Simulation summary

Ti2CrCoPt2Al2 (space group Pmmm) (+1.5% uniaxial strain along [100], other dimensions held) was studied in PBEsol+DMFT, where its highest long-lived on-site d-electron moment in the paramagnetic (PM) phase equals 0.525 μ_B, its maximum equal-time d-shell moment equals 1.866 μ_B and its quasiparticle mass renormalization equals 1.562.
Co₅Ni₄ (space group I4/mmm, tetragonal) was studied in PBEsol+DMFT, where its highest long-lived on-site d-electron moment in the paramagnetic (PM) phase equals 0.944 μ_B, its maximum equal-time d-shell moment equals 1.651 μ_B and its quasiparticle mass renormalization equals 2.426.
Within PBEsol+DMFT, Zr₂TiPt₄Si₄ (space group Immm, orthorhombic) (-1.2% uniaxial deformation along [010]) is found to have a highest long-lived on-site d-electron moment in the paramagnetic (PM) phase of 0.218 μ_B, a maximum equal-time d-shell moment of 1.626 μ_B and a quasiparticle mass renormalization of 1.099.
Co2C (space group Pnnm) was studied in PBEsol+DMFT, where its highest long-lived on-site d-electron moment in the paramagnetic (PM) phase equals 0.214 μ_B, its maximum equal-time d-shell moment equals 1.448 μ_B and its quasiparticle mass renormalization equals 1.497.
Within PBEsol+DMFT, Fe₃Ni₅ (space group R3̄m, rhombohedral) (5 GPa) is found to have a highest long-lived on-site d-electron moment in the paramagnetic (PM) phase of 1.943 μ_B and a maximum equal-time d-shell moment of 2.438 μ_B.
ZrTaV₄ (space group I4̄m2, tetragonal) was studied in PBEsol+DMFT, where its highest long-lived on-site d-electron moment in the paramagnetic (PM) phase equals 0.281 μ_B, its maximum equal-time d-shell moment equals 1.892 μ_B and its quasiparticle mass renormalization equals 1.205.
Ti₃Ag₃Au (space group Cmmm, orthorhombic) was studied in PBEsol+DMFT, where its highest long-lived on-site d-electron moment in the paramagnetic (PM) phase equals 0.580 μ_B, its maximum equal-time d-shell moment equals 1.763 μ_B and its quasiparticle mass renormalization equals 1.505.
Co₃Ni (space group P6̄m2, hexagonal) (+1% isotropic strain within the (0001) plane) was studied in PBEsol+DMFT, where its highest long-lived on-site d-electron moment in the paramagnetic (PM) phase equals 0.797 μ_B, its maximum equal-time d-shell moment equals 1.621 μ_B and its quasiparticle mass renormalization equals 2.160.